How well do first-principles methods describe CaFe3Si2O8(OH) (Pnma)?

Density
- calculated, r2SCAN+U: 4.04 g/cm³
- measured: 4.064 g/cm³ (ilvaite, calculated from X-ray cell)